We ran ωB97M-V//ωB97X-D3(BJ) on gas-phase fragmentation of the BHBr⁻ anion to Br⁻ and neutral BH (remark: not checked against measurements) and found that its dissociation energy at 0 K is 1.24 eV.